With r2SCAN+rVV10, we obtain for a tetragonal BaTiO3(001) thin film (space group P4mm) with vanadium (001) top and bottom electrodes shorted together (16 cation planes thick, ending in TiO2 below and BaO above, bcc V strained to fit the film, abrupt single-domain model, polarized away from the top interface, reached by spontaneous reversal from the opposite polarity, at the interface that the polarization points away from) (remark: not checked against measurements; the electrode is strained by up to 5.9%) a N_contacts/A for O(film)–V(electrode) of 6.4 per nm², a shortest distance from a film oxygen atom to an electrode vanadium atom of 1.80 angstrom, a mean contact distance between the film's oxygen and the electrode's vanadium atoms of 1.80 angstrom, a N_contacts/A for Ba(film)–V(electrode) of 31.8 per nm², a shortest distance from a film barium atom to an electrode vanadium atom of 2.91 angstrom and a mean contact distance between the film's barium and the electrode's vanadium atoms of 3.52 angstrom.